Calculations on Cs2MgU3O12 (No. 166) with r2SCAN yield a magnitude of the Mg quadrupole coupling constant of 2.35 MHz and a maximum magnesium nuclear quadrupole resonance (NQR) frequency of 0.705 MHz.
With r2SCAN+rVV10, we obtain for KNaNpSe3 (P21/m) a magnitude of the Na quadrupole coupling constant of 0.516 MHz and a maximum sodium nuclear quadrupole resonance (NQR) frequency of 0.270 MHz.
Calculations on C10H11ClCuN4O (P-1) with r2SCAN+rVV10 yield a magnitude of the O quadrupole coupling constant of 12.8 MHz, a maximum oxygen nuclear quadrupole resonance (NQR) frequency of 3.54 MHz, a principal EFG component Vzz at the Cl site of 9.86 ×10²¹ V/m², an EFG asymmetry parameter η at the Cl site of 0.35, a magnitude of the Cl quadrupole coupling constant of 19.5 MHz and a maximum chlorine nuclear quadrupole resonance (NQR) frequency of 9.93 MHz.
Calculations on TiCrGe (Pnma) with r2SCAN yield a magnitude of the Cr quadrupole coupling constant of 4.47 MHz, a maximum chromium nuclear quadrupole resonance (NQR) frequency of 2.23 MHz, a principal EFG component Vzz at the Ge site of 1.29 ×10²¹ V/m², an EFG asymmetry parameter η at the Ge site of 0.79, a magnitude of the Ge quadrupole coupling constant of 6.13 MHz and a maximum germanium nuclear quadrupole resonance (NQR) frequency of 0.968 MHz.
Calculations on HfZrPd2Ag2In2 (No. 115) with r2SCAN yield a magnitude of the Zr quadrupole coupling constant of 0.433 MHz, a maximum zirconium nuclear quadrupole resonance (NQR) frequency of 0.130 MHz, a principal EFG component Vzz at the Pd site of 0.96 ×10²¹ V/m², an EFG asymmetry parameter η at the Pd site of 0.90, a magnitude of the Pd quadrupole coupling constant of 15.3 MHz and a maximum palladium nuclear quadrupole resonance (NQR) frequency of 4.12 MHz.
With r2SCAN, we obtain for MgCuZn3 (No. 63) a magnitude of the Cu quadrupole coupling constant of 16.7 MHz and a maximum copper nuclear quadrupole resonance (NQR) frequency of 9.37 MHz.
With r2SCAN, we obtain for 2H-AuAlO2 (No. 194) a magnitude of the O quadrupole coupling constant of 3.41 MHz and a maximum oxygen nuclear quadrupole resonance (NQR) frequency of 1.02 MHz.
With r2SCAN+rVV10, we obtain for ordered In0.8Ga0.2I (No. 87) a magnitude of the Ga quadrupole coupling constant of 7.25 MHz and a maximum gallium nuclear quadrupole resonance (NQR) frequency of 3.62 MHz.